Computed values

Compound	Case	Functional	Remark	Standard Gibbs free energy change at 25 °C [kJ/mol]
aqueous conversion of [Ru(C2H3O2)2(H2O)4]⁺ (octahedral, doublet, ligand bound by 2 carboxyl O) to [Ru(C2H3O2)2(H2O)3]⁺ (octahedral, doublet, ligand bound by 3 carboxyl O)	balanced by liquid water; ligand, in any protonation state: acetate	LC-ωPBE-D3(BJ)/SMD//B3LYP-D4 with no outer waters	not checked against measurements	10.3
aqueous conversion of [Sc(C4H4O6)(H2O)4]⁺ (pentagonal bipyramidal, singlet, ligand bound by 1 alcohol OH and 2 carboxyl O, protonated at alcohol O and coordinated alcohol O) to [Sc(C4H4O6)(H2O)5]⁺ (square antiprismatic, singlet, ligand bound by 1 alcohol OH and 2 carboxyl O, protonated at alcohol O and coordinated alcohol O)	balanced by liquid water; ligand, in any protonation state: L-tartrate	ωB97M-V/SMD//B3LYP-D4 with 12 explicit outer waters and a learned potential's vibrations	not checked against measurements; unsure by about 10 kJ/mol	5.0